| Crystal | Symmetry | Case | Functional | Remark | Result |
|---|---|---|---|---|---|
| amorphous multicomponent oxide with In, Ga and Zn cations in a mole ratio of 1:2:1 | - | Ga atom (bonded to 4 O at 1.82 to 1.89 Å), undefected host, quenched structure no. 5 | LAK on r2SCAN geometries | such values missed their lab check; a learned potential made the glass | C_Q (e²qQ/h) of ⁷¹Ga 19.6 MHz |
| HfZrO₄ | Pc, No. 7 | carbon-magnesium pair (C_{O}–Mg_{Hf}), polar orthorhombic phase, Hf and Zr in alternate (001) planes, charge -1, spin 1/2, on the O site with 2 Hf and 1 Zr at a mean 2.11 Å, about C1 symmetry, nucleus: C with 1 O at 1.40 Å, 1 Hf at 2.21 Å, 2 Zr at 2.31 to 2.54 Å and 1 Mg at 2.33 Å, part of the defect and with the most spin | PBEsol on HSE06 geometries | - | A_iso(¹³C) 37.6 MHz; ¹³C anisotropic hyperfine parameter b (A∥ = a + 2b) 52.5 MHz; net unpaired spin inside the atomic Voronoi polyhedron 0.559 electrons |
| F on O's site in amorphous Ga-Zn oxide (Ga:Zn = 5:1) | - | at an O site originally bonded to Ga at 1.79 Å, Ga at 1.88 Å, Ga at 1.91 Å, Fermi level at the conduction band minimum, against ½F2 and ½O2 | DD-PBE0 | a learned potential made the glass; not checked against measurements; one site in one model; it settled at another place or with other bonds | formation energy in charge state +1 1.02 eV |
| HfN | Fm-3m, No. 225 | self-supporting film (orientation (111), thickness 1.17 nm), 9 atomic layers, Hf-terminated on both sides, T = 300 K, transport along [1-21] | r²SCAN | not checked against measurements; magnetic here, unlike the bulk, perhaps spuriously; functionals differ widely on its moments | ballistic conductance per unit width 8.43 G₀/nm; specific ballistic conductance Gb/A 0.558 ×10¹⁵ S/m²; (G_bal/A)/(G_bal/A)_bulk 0.482; σ/σ_bulk in the constant relaxation time approximation with τ = τ_bulk 0.181; percentage of ballistic conductance carried by majority-spin electrons 45 % |
| bixbyite In₂O₃ | - | nitrogen on the oxygen site, net spin moment: 0 μB for charge +1, 1 μB for charge 0 | DD-r2SCAN | one charge is never the lowest (negative U); a lower electronic state was found; one vibration describes it poorly; from an extrapolated curve; such values missed their lab check | SHR in charge state 0, from the geometry of charge state +1 110 |
| β-Si₃N₄(0001) surface terminated with 6.0 NH₂ and 6.0 NH per nm² | - | band of the wag of NH2 bonded to Hf and Si (mixed with the twist of NH2 bonded to Hf and Si; the higher in wavenumber of 2 such; one mode per cell) at the reacting site before the step N-HfCl2(NH2)* + NH3 → N-HfCl(NH2)2* + HCl (earlier: HfCl4 binds at N-H and loses Cl as HCl, then NH3 replaces the grafted group's Cl with NH2, releasing HCl), computational cell 1.5 nm² in area | r2SCAN+rVV10 | such values missed their lab check in r2SCAN+rVV10 | ω_harm 1017 1/cm |
| structurally distorted (100)-oriented cubic TaN with a bare surface | - | surface Ta atom (bonded to 5 N, and to Cl of the adsorbate; 0.6 Å below the adsorbate-free surface's top heavy atom; one of 3 alike) beside intact adsorbed SiCl4, areal coverage of 0.65 per square nanometer | RPBE ΔSCF on r2SCAN+rVV10 geometries | its lab check passed, but had no case like this; the thin slab distorts; the surface is metastable, as it has a lower form; partly dissociated, with a bond stretched by over 18%; the slab is probably too thin, so it may be 0.4 eV off; its calibration, in a metal, may not carry over; at best metastable, as a reacted form is lower | Ta 4f7/2 core-level binding energy (CLBE, Fermi-level reference, aligned to one measured peak) 23.76 eV |
| decomposition of SiFI₂* into SiI₂* and F* over the Mo/Si-terminated (110) facet of MoSi₂ in its tetragonal phase | - | - | rev-vdW-DF2 | - | F–Si distance in the transition state, breaking bond 2.45 Å; TS imaginary mode frequency with a frozen slab (absolute value) 164 1/cm; Bader charge on the adsorbate in the transition state (net) -0.76 e; ZPE(TS) − ZPE(reactant state) -0.03 eV |
| CH₃CNCH₃* dissociation to CH₃N* + CH₃C* on NiAl(100)-Al | - | - | optB88-vdW//rev-vdW-DF2 | not checked against measurements | reaction energy at infinite separation of the adsorbed species -0.07 eV |
| polar orthorhombic (Pca21) HfO2 with Ba on 3.12% of the cation sites and Mo on 3.12% of the cation sites | - | stress-free, one quasi-random Hf30BaMoO64 cell, lowest unconstrained path found for polarization reversal in 32 formula units | r2SCAN+rVV10 | - | V‡ per cation site 33.72 Å3; calculated band gap (at the transition state) 2.56 eV |
| a Ge dangling bond (backed by two Ge and one Si) near the interface of SiO2 on relaxed Si0.25Ge0.75(001) | - | 0.5 Å into the Si0.25Ge0.75 from interface 2, total charge 0, reaction: Ge• + HCl → Ge-Cl + H | LC-ωPBE + transition-state theory with a kT/h prefactor | one path at one site in one model; a route with other bond changes is lower; not checked against measurements | log10 of the ZPE-corrected forward rate constant in s⁻¹ at 125 °C -2.5; log10 of the ZPE-corrected forward rate constant in s⁻¹ at 400 °C 4.0; base-10 logarithm of the reverse rate constant (s⁻¹) including zero-point energy at 125 °C 9.5; base-10 logarithm of the reverse rate constant (s⁻¹) including zero-point energy at 400 °C 11.1 |
| reaction Ru(cymene)(chd)* → Ru(chd)* + cymene* on Ru(10-15) precovered with 11.8 H per nm² | - | 1.69 nm² cell, chd: 1,3-cyclohexadiene, cymene: p-cymene | optB88-vdW//rev-vdW-DF2 | the same calculation in rev-vdW-DF2 missed its lab check on clean surfaces' barriers; the barrier may be far too high, as the path may not begin at the reactant's lowest pose; the barrier may be far too high, as the top wasn't joined to the reactant; no saddle, as the path falls straight to the products | apparent barrier along the proposed path, referenced to the gas-phase reactant -2.94 eV |
| SiH2Cl adsorbed on Ni-terminated δ-Ni2Si(100) (axes b < a < c) precovered with 22.9 Ni per nm² | - | slab area 1.05 × 10⁻¹⁴ cm² per cell | rev-vdW-DF2 | - | shortest Si-Ni distance (adsorbate Si, surface Ni) 2.25 Å; shortest H-Ni distance (adsorbate H, surface Ni) 1.59 Å; shortest Cl-Ni distance (adsorbate Cl, surface Ni) 2.30 Å; maximum Si-H bond length within the adsorbate 1.70 Å; intra-adsorbate Si–Cl bond length 2.33 Å |
| SiH₂OC(CH₃)(CHC(CH₃)(O))(a) → SiHOC(CH₃)(CHC(CH₃)(O))(a) + H(a) on rhodium(100) | - | - | harmonic transition-state theory on RPBE//rev-vdW-DF2 | - | log10 of the rate constant of the forward reaction in s⁻¹ at 200 °C 10.7; log10 of the rate constant of the forward reaction in s⁻¹ at 300 °C 11.2; log10 of the rate constant of the forward reaction in s⁻¹ at 400 °C 11.5; log₁₀(k_−1/s⁻¹), reverse step, per site with θ = 1 for each reacting adsorbate, T = 300 °C 2.9 |
| hexagonal La2O3 | P-3m1 | Cr on La's site, charge -1, spin 2, about C1 symmetry, nucleus: O with 3 La at 2.27 to 2.34 Å, 3.29 Å from the atom with the most spin | r2SCAN on HSE06 geometries | in a test radical the isotropic part was over 25% off the all-electron value | a_iso(¹⁷O) -1.92 MHz; anisotropic ¹⁷O hyperfine coupling constant b (A∥ = a + 2b) -0.51 MHz |
| a-Ga-Zn-O (cation ratio Ga:Zn = 1:1) | - | O atom (bonded to 1 Ga and 2 Zn; to 2 Ga and 2 Zn without the defect; 3.19 Å from the defect) at an O vacancy (charge 0; the missing O was bonded to 1 Ga and 2 Zn; nearest metals Ga at 1.5 Å, Zn at 1.6 Å, Zn at 1.8 Å, Zn at 2.9 Å and Zn at 3.8 Å) | r²SCAN | not checked against measurements; a learned potential made the glass; with the core hole its sign may differ | O 1s binding energy shift in the initial-state approximation, relative to the O mean in the pristine film -0.13 eV; O 1s BE shift (initial state only, same atom, defective minus pristine) 0.00 eV |